First-principles data

Crystal, Symmetry, System, Method, Remark, Result, experiment
SnMo3S7Te, P3m1, "substitutional Sc on the Mo site (site 1 of 3), on 1 of 9 sublattice sites", rVV10, -, electronic DOS in a window of about ±0.4 eV centered on the Fermi energy 0.217 states/eV per atom, -
VMo6, R-3m, -, HISS, -, computed bandgap energy 0.00 eV, -
PtRh2Fe, I-4m2, -, PBEsol+DMFT, -, maximum long-time d-shell magnetic moment in the paramagnetic phase 2.672 μB; maximum instantaneous local moment of a d shell 2.890 μB, -
K3H2Cl, P-3m1, -, SevenNet-0 (machine-learned potential), -, Voigt–Reuss–Hill shear modulus 9.33 GPa; Young's modulus (Voigt–Reuss–Hill average) 23.35 GPa; second-order elastic constant C11 28.25 GPa; second-order elastic constant C12 10.22 GPa; second-order elastic constant C13 10.05 GPa; second-order elastic constant C33 23.80 GPa, -
AlGa4Cu3La2, P-4m2, "neutral missing Ga atom (site 2 of 3), 30-atom cell, μ_i = μ_i(pure element)", SevenNet-0 (machine-learned potential), -, E_f 1.73 eV, -
YRhAl4Ge2, R-3m, "neutral Rh-on-Ge antisite, 32-atom cell", LDA, -, electronic DOS in a window of about ±0.4 eV centered on the Fermi energy 0.322 states/eV per atom, -
ordered Hf0.5Zr0.5S0.5Se1.5, P-3m1, "neutral S antisite on the Se site (site 3 of 3), 48-atom cell, μ_i = μ_i(pure element)", HSE06+D3(BJ), doubtful: it includes the strain energy of another functional's geometry, E_f -0.39 eV, -
BiGaO4, Cmmm, -, PBEsol, -, K_0 168 GPa, -
(11-20) CdPb2STe2 surface, P-3m1, 8.7 Å slab, EV93, -, electron affinity χ 3.19 eV, -
(11-20) CuBa2LiP2 surface, P-6m2, 10.7 Å slab, WC, -, valence band maximum below the vacuum level 2.54 eV, -
NiIr9Ru2, P4/mmm, "neutral Ni antisite on the Ru site, 48-atom cell, μ_i = μ_i(pure element)", PET-OMat-S (machine-learned potential), -, E_f 0.37 eV, -
ordered Mg0.5Hg0.5O, R-3m, -, revPBE0, -, second-order elastic constant C44 5.71 GPa; Voigt-Reuss-Hill Poisson ratio ν_VRH 0.357, -
TiNiAl2, P4/mmm, "(110) surface, 8.0 Å film", HSE06, doubtful: it includes the strain energy of another functional's geometry, surface formation energy 1.90 J m-2, -
Al2CuPt, Fm-3m, "neutral Pt antisite on the Cu site, 32-atom cell, μ_i = μ_i(pure element)", TM, -, E_f -1.10 eV, -
Al4PdIr3La2, P-4m2, "substitutional Pt on the Pd site, on 1 of 4 sublattice sites", r2SCAN+SOC, doubtful: it includes the strain energy of another functional's geometry, substitutional energy -0.62 eV, -
tin dioxide, P-3m1, "2D sheet, layer count 2", optB88-vdW, -, electron affinity χ 6.48 eV, SnO2 (phase not stated): electron affinity = 4.3 eV (conduction band minimum relative to vacuum)